DFT results

compound, system, method, remark, result
amorphous In-Zn oxide (In:Zn = 1:2), "O atom (bonded to 1 In and 3 Zn; 3.81 Å from the defect) at interstitial H (charge +1; as a hydroxyl; nearest metals Zn at 2.3 Å, Zn at 2.4 Å, Zn at 2.5 Å, In at 2.6 Å and Zn at 2.7 Å)", r2SCAN meta-GGA, such values missed their lab check; a learned potential made the glass; includes a lasting rearrangement of the glass, ¹⁷O QCC (C_Q) -2.34 MHz; quadrupole asymmetry parameter η 0.70
amorphous InGaZnO4 (cooled at 3 K/ps), "O atom (bonded to 2 In and 1 Ga; 3.29 Å from the defect) at interstitial H (charge +1; as a hydroxyl; nearest metals Ga at 2.2 Å, Zn at 2.4 Å, Zn at 2.4 Å, Zn at 2.5 Å and In at 2.7 Å)", LAK on r2SCAN geometries, such values missed their lab check; a learned potential made the glass, ¹⁷O QCC (C_Q) 2.79 MHz
amorphous In-Ga oxide (In:Ga = 2:1), "O atom (bonded to 2 In and 2 Ga; 3.77 Å from the defect) at an O vacancy (charge 0; the missing O was bonded to 1 In and 2 Ga; nearest metals In at 1.5 Å, Ga at 1.9 Å, In at 3.2 Å, Ga at 3.2 Å and Ga at 3.4 Å)", HSE06 on r2SCAN geometries, such values missed their lab check; a learned potential made the glass; includes a lasting rearrangement of the glass, ¹⁷O QCC (C_Q) -1.03 MHz
amorphous In-Zn-O with In:Zn = 2:1, "O atom (bonded to 3 In; 3.62 Å from the defect) at an O vacancy (charge +2; the missing O was bonded to 2 In and 1 Zn; nearest metals Zn at 1.5 Å, In at 2.1 Å, Zn at 2.7 Å, In at 2.9 Å and Zn at 3.1 Å)", LAK on r2SCAN geometries, such values missed their lab check; a learned potential made the glass, ¹⁷O QCC (C_Q) 5.09 MHz
amorphous Ga-Zn-O with Ga:Zn = 1:5, "O atom (bonded to 1 Ga and 3 Zn; 2.82 Å from the defect) at an O vacancy with one H 2.6 Å away (charge -1; as H on metal; the missing O was bonded to 1 Ga and 2 Zn; the metals nearest to the vacant site are Zn at 1.4 Å, Zn at 1.5 Å, Zn at 1.8 Å, Ga at 2.5 Å and Zn at 2.9 Å)", LAK on r2SCAN geometries, "such values missed their lab check; a learned potential made the glass; it may ionize in a larger cell; metals trap two of the electrons, and in HSE06 such forms are almost never as stable as charge +1", ¹⁷O QCC (C_Q) -2.22 MHz
amorphous In-Ga-Zn oxide (In:Ga:Zn = 2:3:1), "O atom (bonded to 1 In and 2 Ga at 1.83 to 2.11 Å), defect-free, quenched sample 6", HSE06 on r2SCAN geometries, such values missed their lab check; a learned potential made the glass, ¹⁷O QCC (C_Q) 5.11 MHz
amorphous In-Zn-O with In:Zn = 1:1, "O atom (bonded to 3 In at 2.10 to 2.16 Å), melt-quench model no. 6, without defects", HSE06 on r2SCAN geometries, such values missed their lab check; a learned potential made the glass, ¹⁷O QCC (C_Q) 2.45 MHz
amorphous Ga-Zn-O with Ga:Zn = 1:2, "O atom (neighbours Ga at 1.85 Å (which has 5 O), Zn at 1.89 Å (4 O), Ga at 1.90 Å (5 O); 3.61 Å from the defect) at interstitial H (charge -1; as H on metal; nearest metals Zn at 1.7 Å, Ga at 1.7 Å, Zn at 2.7 Å, Zn at 3.0 Å and Zn at 3.1 Å)", LAK on r2SCAN geometries, such values missed their lab check; a learned potential made the glass; usually not the lowest form at this charge, ¹⁷O QCC (C_Q) 3.54 MHz; quadrupole asymmetry parameter η 0.75
amorphous Ga-Zn-O with Ga:Zn = 1:1, "O atom (bonded to 2 Ga and 2 Zn; to 2 Ga and 1 Zn without the defect; 2.91 Å from the defect) at an O vacancy holding two H (charge +2; as one H on metal and a hydroxyl; the missing O was bonded to 2 Ga and 1 Zn; nearest metals Ga at 1.5 Å, Zn at 2.4 Å, Ga at 2.5 Å, Zn at 3.1 Å and Zn at 3.3 Å)", HSE06 on r2SCAN geometries, such values missed their lab check; a learned potential made the glass, ¹⁷O QCC (C_Q) -3.12 MHz
amorphous In-Ga-Zn oxide (In:Ga:Zn = 3:1:2), "O atom (bonded to 1 In, 1 Ga and 1 Zn; 3.81 Å from the defect) at an O vacancy (charge +2; the missing O was bonded to 3 In; nearest metals In at 2.5 Å, In at 2.6 Å, In at 3.0 Å, Zn at 3.2 Å and Zn at 3.4 Å)", r2SCAN meta-GGA, such values missed their lab check; a learned potential made the glass, ¹⁷O QCC (C_Q) 4.73 MHz; quadrupole asymmetry parameter η 0.22
"In-Ga-Zn oxide (amorphous, 2:1:1 metal atomic ratio)", "O atom (bonded to 1 In, 1 Ga and 2 Zn; 2.40 Å from the defect) at an O vacancy holding one H (charge -1; as H on metal; the missing O was bonded to 1 In, 1 Ga and 1 Zn; nearest metals Ga at 1.5 Å, In at 1.9 Å, Zn at 2.4 Å, Ga at 3.4 Å and Ga at 3.6 Å)", HSE06 on r2SCAN geometries, "such values missed their lab check; a learned potential made the glass; it may ionize in a larger cell; metals trap two of the electrons, and in HSE06 such forms are almost never as stable as charge +1", ¹⁷O QCC (C_Q) 3.98 MHz
amorphous In-Ga oxide (In:Ga = 1:5), "O atom (bonded to 1 In and 3 Ga; 3.59 Å from the defect) at an O vacancy (charge +2; the missing O was bonded to 2 In and 2 Ga; nearest metals Ga at 1.7 Å, Ga at 2.2 Å, In at 2.5 Å, In at 2.9 Å and Ga at 3.1 Å)", HSE06 on r2SCAN geometries, such values missed their lab check; a learned potential made the glass; includes a lasting rearrangement of the glass, ¹⁷O QCC (C_Q) 4.31 MHz
amorphous Ga-Zn oxide (Ga:Zn = 2:1), "O atom (bonded to 3 Ga; 3.20 Å from the defect) at interstitial H (charge -1; as H on metal; nearest metals Ga at 1.6 Å, Zn at 1.9 Å, Ga at 3.0 Å, Ga at 3.3 Å and Ga at 3.6 Å)", r2SCAN meta-GGA, such values missed their lab check; a learned potential made the glass; usually not the lowest form at this charge; includes a lasting rearrangement of the glass, ¹⁷O QCC (C_Q) 5.43 MHz; quadrupole asymmetry parameter η 0.53
amorphous In-Ga-O with In:Ga = 1:2, "O atom (bonded to 2 In and 1 Ga; 2.82 Å from the defect) at an O vacancy holding one H (charge +1; as H on metal; the missing O was bonded to 1 In and 2 Ga; nearest metals Ga at 1.7 Å, In at 2.0 Å, Ga at 2.6 Å, Ga at 3.3 Å and In at 3.4 Å)", LAK on r2SCAN geometries, such values missed their lab check; a learned potential made the glass, ¹⁷O QCC (C_Q) 5.05 MHz
"In-Ga-Zn oxide (amorphous, 3:2:1 metal atomic ratio)", "O atom (bonded to 2 Ga and 1 Zn; to 2 Ga and 2 Zn without the defect; 3.66 Å from the defect) at interstitial H (charge -1; as a hydroxyl; nearest metals Ga at 2.4 Å, In at 2.8 Å, Zn at 2.9 Å, Zn at 3.0 Å and Ga at 3.6 Å)", HSE06 on r2SCAN geometries, "such values missed their lab check; a learned potential made the glass; it may ionize in a larger cell; metals trap two of the electrons, and in HSE06 such forms are almost never as stable as charge +1; includes a lasting rearrangement of the glass; the sign means little, as η is near 1", ¹⁷O QCC (C_Q) 3.87 MHz
amorphous In-Ga-O with In:Ga = 1:1, "O atom (bonded to 1 In and 3 Ga at 1.89 to 2.43 Å), melt-quench model no. 5, without defects", HSE06 on r2SCAN geometries, such values missed their lab check; a learned potential made the glass, ¹⁷O QCC (C_Q) -2.68 MHz